Calculated properties

non-crystalline In-Zn oxide of metal composition In:Zn = 1:2, In atom (bonded to 5 O; 2.95 Å from the defect) at an O vacancy (charge +2; the missing O was bonded to 2 In and 2 Zn; nearest metals Zn at 2.3 Å, Zn at 2.3 Å, In at 2.7 Å, In at 3.0 Å and Zn at 3.0 Å)
functional: r2SCAN
remark: not checked against measurements; a learned potential made the glass; without the cell's charged background, about 0.2 eV higher per unit of positive charge; with the core hole its sign may differ
In 1s XPS binding energy shift (initial-state approximation) referenced to the mean of all In sites in the defect-free film: 0.42 eV
initial-state ΔBE(In 1s) vs. the same atom without the defect: 0.28 eV

Ag substitution for Ti at the (113) TB of C54 TiSi2, substituting on the most compressed Ti site, one solute atom per 0.72 nm², with a the shortest axis and c the longest
functional: r2SCAN
remark: not checked against measurements
bulk-to-segregation-site energy difference for the solute, substitutional in bulk TiSi2 as reference (negative = exothermic segregation): -0.15 eV

zinc-blende Si0.5Ge0.5, Hg_{Si}, an ordered alloy, charge 0, spin 1, about C3v symmetry, nucleus: Ge with 3 Si at 2.37 Å and 1 Hg at 2.49 Å, 4.23 Å from the atom with the most spin
functional: HSE06
remark: the ground state is unsure
spin density integrated over the atom's Voronoi cell: 0.006 electrons
site-projected net spin of s character (PAW sphere): -0.003 electrons
d contribution to the site's PAW-sphere spin magnetisation: 0.005 electrons

reaction MoCp2* + H* → Mo(Cp)* + CpH* on Si-terminated Mo3Si(110)
functional: harmonic transition-state theory on rev-vdW-DF2
remark: this method missed its lab check on barriers; an adsorbate's ring lies on the surface, and has nearly left its metal; the saddle is only one stage's, and another may be higher; DFT didn't follow the whole path
log10(kf/s⁻¹) at 200 °C, per site at unit coverages: 5.9
log10(kf/s⁻¹) at 300 °C, per site at unit coverages: 7.3
log10(kf/s⁻¹) at 400 °C, per site at unit coverages: 8.3

CH3 on ruthenium(0001) with a Me-amd precoverage of 3.1 per nm², 1.59 nm² cell, Me-amd: N,N'-dimethylacetamidinate
functional: r2SCAN+rVV10//rev-vdW-DF2
remark: the same calculation in rev-vdW-DF2 missed its lab check on clean surfaces
energy of adsorption (negative = exothermic): -1.86 eV

non-crystalline In-Zn oxide of metal composition In:Zn = 5:1, O atom (bonded to 4 In; to 3 In without the defect; 3.66 Å from the defect) at interstitial H (charge -1; as a hydroxyl; nearest metals In at 2.4 Å, In at 2.7 Å, In at 2.8 Å, In at 2.8 Å and Zn at 3.2 Å)
functional: r2SCAN
remark: such values missed their lab check; a learned potential made the glass; it may ionize in a larger cell; metals trap two of the electrons, and in HSE06 such forms are almost never as stable as charge +1; includes a lasting rearrangement of the glass
¹⁷O NMR quadrupolar coupling parameter C_Q: -0.92 MHz
quadrupolar asymmetry: 0.80

gaseous TiH(vinyl)3⁺, doublet, rearranged, cation of: hydridotrivinyltitanium
functional: ωB97X-D3(BJ)
closest Ti-C distance: 1.993 Å

gas-phase ligand exchange Mo((CH3)3CN)2Cl2 + AlH3 → MoH((CH3)3CN)2Cl + AlH2Cl
functional: ωB97M-V//ωB97X-D3(BJ)
remark: not checked against measurements
enthalpy of the singlet transition state for step 2 of 2 relative to the separated reactants at 298 K: -105.1 kJ mol⁻¹

zircon-type HfSiO4, Al_{Si}–Ti_{Hf} pair, in its lowest form at each charge
functional: HSE06
remark: not checked against measurements
trap level Et − Ev (0/1+): 0.31 eV
d(ET − EV)/dp, +1/0 level: -2 meV/GPa
pressure coefficient of the (+1/0) transition level relative to the conduction band, as depth below the CBM: 27 meV/GPa

alpha-Al2O3 (R-3c), C_{O}–Cl_{O} pair, in its lowest form at each charge
functional: r2SCAN
remark: the supercell may bias an open shell's anisotropy; not checked against measurements
lowest principal elastic dipole moment at charge 0 (positive sign: defect expands the lattice): 20.3 eV
middle principal value of the elastic dipole tensor Pij at q = 0 (positive = expands the crystal): 28.9 eV
maximum eigenvalue of the elastic dipole tensor Pij for q = 0 (positive = expansive): 35.5 eV

Nb (Im-3m), diffusion of interstitial manganese
functional: r2SCAN
remark: not checked against measurements; a lower path may be missing
transition-state solution energy of Mn, highest saddle, vs. elemental bulk Mn: 2.85 eV

α-cristobalite SiO2(101) with 2.4 OSiMe3 and 2.4 OH per nm², O atom (in a molecule with no bond to the surface; bonded to H and C; donating an H bond to O) of intact adsorbed tBuCOOH, coverage 0.61 per nm²
functional: HSE06 ΔSCF on r2SCAN+rVV10 geometries
remark: not checked against measurements; one of several forms of this termination; at best metastable, as a reacted form is lower
core-level O 1s binding-energy shift (relative to O bonded to H and C in gaseous tBuCOOH): -1.36 eV

C on N's site with added H near the interface of pseudomorphic Al0.25Ga0.75N on GaN(0001), 3.6 Å into the Al0.25Ga0.75N from interface 1, the Ga face, (0001), of GaN against Al0.25Ga0.75N
functional: HSE06
remark: one site in one model; not checked against measurements
binding energy (positive if bound) relative to interstitial H 5.0 Å into the Al0.25Ga0.75N (Fermi level at the VBM of GaN): 0.32 eV
binding energy (positive if bound) relative to interstitial H 5.0 Å into the Al0.25Ga0.75N (Fermi level at mid-gap of GaN): 1.38 eV
binding energy (positive if bound) relative to interstitial H 5.0 Å into the Al0.25Ga0.75N (Fermi level at the CBM of GaN): 0.61 eV

monoclinic ZrO2, Au_{Zr}, net spin 1 μB at charge -2 and 0 μB at charge -3, in a metastable form at charge -2
functional: r2SCAN
remark: it has rearranged away from the named sites; one vibration describes it poorly; such values missed their lab check
S (q = -2, from the q = -3 geometry): 74
accepting-mode phonon energy ħΩ for charge state -2, along the -2/-3 configuration coordinate: 16 meV
S (q = -3, from the q = -2 geometry): 75
accepting-mode phonon energy ħΩ for charge state -3, along the -2/-3 configuration coordinate: 19 meV

bare Co(0001) surface, surface Co atom (bonded to 9 Co, and to Hf of the adsorbate; 0.2 Å below the adsorbate-free surface's top heavy atom) beside intact adsorbed HfBr4, coverage 1.19 per nm²
functional: r2SCAN+rVV10
minimum bond distance r_min(Co–Co): 2.29 Å
upper end of the Co–Co bond-length range: 2.50 Å
length of the Co-Hf bond to the adsorbed species: 2.29 Å

WSi2 (I4/mmm), diffusion of interstitial phosphorus, on the way P takes a site of Si and pushes that atom out
functional: r2SCAN+rVV10 on rescaled r2SCAN geometries
remark: not checked against measurements; reaching this path from the most stable site may cost more
migration energy for three-dimensional diffusion excluding zero-point energy: 1.53 eV
migration energy Em for three-dimensional diffusion including r2SCAN ZPE: 1.52 eV

O vacancy complexed with added hydrogen near the interface of a HfO2 film with its Si(001) substrate, 1.1 Å into the amorphous HfO2 from interface 1, the upper (001) face of Si against HfO2
functional: HISS
remark: one site in one model; shallow levels aren't counted; includes a wider rearrangement of the stack; its depth differs with its charge
most stable defect charge state with the Fermi energy at the top of the silicon valence band: 1 e
charge state of lowest formation energy at the Si conduction band minimum: -1 e

reaction AlCpCl* → Al(Cp)* + Cl* on Al-terminated Ni2Al3(10-11)
functional: rev-vdW-DF2
remark: the saddle has no imaginary mode on a rigid slab; the saddle is mainly another motion than the bond's breaking
r(Al···Cl) of the scissile bond in the transition structure: 2.51 Å
net Bader charge of the adsorbate at the transition state: -0.73 e
ZPE correction to the forward barrier: 0.06 eV

polar orthorhombic HfO2 (Pca2_1), Ta_{Hf}, charge -2, spin 1/2, about C1 symmetry, nucleus: Hf with 7 O at 2.04 to 2.24 Å, 3.38 Å from the atom with the most spin
functional: r2SCAN on HSE06 geometries
remark: this charge is never the stable one; the electron may be partly the host's own
spin density integrated over the atom's Voronoi cell: 0.011 electrons

bulk diffusion of N in Cu
functional: RPBE
remark: the same calculation in r2SCAN missed its lab check
activation energy of diffusion, Ea, with any defect formation energy included: 0.86 eV

TaC (Fm-3m), Ar_{i}, another low site, Ar takes a site of C and pushes that atom out, Ar next to 6 Ta and 6 C, host C displaced off the lattice sites, 0.40 Å from the nearest ideal C site
functional: PBEsol on rescaled r2SCAN geometries
remark: not checked against measurements; the small cell strains the interstitial, raising its energy
site energy relative to the r2SCAN minimum, Ar surrounded by 6 C and 6 Ta with displaced host C, ZPE-uncorrected: -0.14 eV

adsorbate-free β-Ga2O3(010), surface O atom (bonded to 2 Ga, and to C of the adsorbate; 0.9 Å above the adsorbate-free surface's top heavy atom) beside intact adsorbed acetic acid, coverage 0.73 per nm²
functional: r2SCAN+rVV10
remark: the surface is metastable, as it has a lower form; at best metastable, as a reacted form is lower; a bond of the surface opens
min. O-Ga bond distance: 1.91 Å
maximum O–Ga bond length: 1.99 Å
length of the O-C bond to the adsorbed species: 1.47 Å

GaN, Fe_{Ga}–Ge_{Ga} pair, net spin 5 μB at charge +1 and 4 μB at charge 0
functional: r2SCAN
remark: such energies were too low in their lab check
vertical absorption energy for exciting an electron from the defect at charge 0 to the conduction band: 0.86 eV
vertical emission energy for radiative capture of a hole by the defect in charge state 0: 1.50 eV

bond-breaking step HCOOH* → COOH* + H* on fluorine-precovered molybdenum (321), 10.8 F nm⁻², 1.11 nm² cell
functional: harmonic transition-state theory on RPBE//rev-vdW-DF2
remark: any barrier to entering the layer is left out
log10 γ (reaction probability per gas-phase collision with the surface, no blocking by the layer, 300 °C): -14.5